Simulation summary

[r²SCAN+rVV10] ZrY3Cs3Se8 in R-3m, no. 166: nearest neighbours (Zr–Se) = 2.74 Å, nearest neighbours (Y–Se) = 2.85 Å, nearest neighbours (Cs–Se) = 3.56 Å
[HSE06 hybrid DFT] Rb2Pa2USe6 in C2/m: computed gap of one spin = 3.31 eV
[r2SCAN meta-GGA] ScBi2O6 in P321, no. 150: states at Fermi level with spin-orbit coupling = 0.22 per eV per atom
[r2SCAN meta-GGA] FeNa2IO6 in P21/c, no. 14: electrons per atom (filled shells, Fe 3d) = 5.7, band centre from the valence band top (filled shells, Fe 3d) = -4.08 eV, electrons per atom (filled shells, I 5p) = 1.4, band centre from the valence band top (filled shells, I 5p) = -6.73 eV, electrons per atom (filled shells, O 2p) = 5.1, band centre from the valence band top (filled shells, O 2p) = -2.58 eV
[r2SCAN meta-GGA] Y4SbPS2 in P2/m, no. 10: absorption of a small sphere in water (400 to 700 nm) = 13 μm²/μm³, absorption of a small sphere in water (700 to 1350 nm) = 19 μm²/μm³
[r²SCAN + SOC] Cs5S2F in C2/c, no. 15: r2SCAN gap with the coupling = 2.83 eV
[r²SCAN+U] MnCrO4 (manganese(II) chromate) in P2/c, no. 13: plasma frequency = 0.62 eV, rms Fermi velocity = 1.26 ×10⁵ m/s, resistivity times mean free path = 176 ×10⁻¹⁶ Ω m², lowest plasma frequency = 0.33 eV, highest plasma frequency = 0.95 eV, resistivity times mean free path along best axis = 79.9 ×10⁻¹⁶ Ω m²
[r2SCAN meta-GGA] CaAg2Ge2 in P4/nmm: mean Bader charge (Ca) = 1.44 e, mean Bader charge (Ag) = -0.42 e, mean Bader charge (Ge) = -0.31 e
[GW (G₀W₀@r²SCAN)] pyrite-type GeN2 in Pa-3, no. 205: computed least direct gap = 4.47 eV, quasiparticle weight at valence top = 0.80, quasiparticle weight at conduction bottom = 0.82, computed band gap with spin-orbit coupling = 3.97 eV, computed least direct gap with spin-orbit coupling = 4.47 eV
[r2SCAN meta-GGA] IrTlIO6 in P312, no. 149: sizes of spin moments (with spin-orbit coupling, Ir) = 0.40 μB
[r2SCAN meta-GGA] PdFeYSi2 in I-4m2, no. 119: nearest neighbours (Fe–Si) = 2.39 Å, nearest neighbours (Pd–Si) = 2.39 Å, nearest neighbours (Y–Si) = 3.13 Å
[r2SCAN meta-GGA] MoSi2-type CuHf2 in I4/mmm, no. 139: plasma frequency = 3.53 eV, rms Fermi velocity = 4.27 ×10⁵ m/s, resistivity times mean free path = 18.5 ×10⁻¹⁶ Ω m², lowest plasma frequency = 2.98 eV, highest plasma frequency = 3.77 eV, resistivity times mean free path along best axis = 16.0 ×10⁻¹⁶ Ω m²
[r²SCAN+U] MoV3K2F12 in R-3m, no. 166: volume = 17 Å³ per atom
[r²SCAN shifted to the HSE06 gap] CrPTe in P213, no. 198: refractive index at long wavelengths = 3.85, electronic permittivity = 14.8, refractive index at 589 nm = 5.19, onset of direct absorption at 1 per μm = 1.68 eV, computed onset above band gap = 0.40 eV, onset of direct absorption at 10 per μm = 2.00 eV
[r2SCAN meta-GGA] CeLaO2Se in P3m1, no. 156: electrons per atom (filled shells, Ce 4f) = 1.2, band centre from the valence band top (filled shells, Ce 4f) = -0.49 eV, electrons per atom (filled shells, O 2p) = 4.7, band centre from the valence band top (filled shells, O 2p) = -4.56 eV, electrons per atom (filled shells, Se 4p) = 4.6, band centre from the valence band top (filled shells, Se 4p) = -3.19 eV
[r2SCAN meta-GGA] SnCuPtRh in F-43m, no. 216: nearest neighbours (Pt–Cu) = 2.70 Å, nearest neighbours (Rh–Cu) = 2.70 Å, nearest neighbours (Rh–Sn) = 2.70 Å
[r2SCAN meta-GGA] PdTeSe in Pmn21, no. 31: permittivity at 633 nm (ε1) = -5.2, permittivity at 633 nm (ε2) = 14
[HSE06 hybrid DFT] Tutton's salt Rb2Ni(SO4)2·6H2O: computed least direct gap = 6.53 eV
[r2SCAN meta-GGA] Fe2Zr2Si2C in C2/m, no. 12: energy of formation = -0.6 eV per atom
[r2SCAN meta-GGA] Au5Si2Bi2 in P-1, no. 2: permittivity at 633 nm (ε1) = -9.8, permittivity at 633 nm (ε2) = 26
[r2SCAN meta-GGA] Ti3Zn5 in I4/mmm: mean Bader basin volume (Ti) = 11.9 Å³, mean Bader basin volume (Zn) = 16.9 Å³
[r2SCAN meta-GGA] Li2WO4 in R-3: electron density of states mass = 15 m_e, effective density of conduction states at 300 K = 1.4e+21 per cm³, distance to the next conduction band = 0.00 eV, hole mass = 12 m_e, hole density of states mass = 12 m_e, effective density of valence states at 300 K = 1e+21 per cm³
[r2SCAN meta-GGA] Hf4CuGe in I422: mean Bader basin volume (Hf) = 18.4 Å³, mean Bader basin volume (Cu) = 18.0 Å³, mean Bader basin volume (Ge) = 21.7 Å³
[r2SCAN meta-GGA] Be4H7Br in Pmn21, no. 31: mean electron mass = 0.64 electron masses